Calculated properties

## Ti2RuCu2 in No. 139
DFT-r2SCAN results
magnetization M: 0.00 μ_B/atom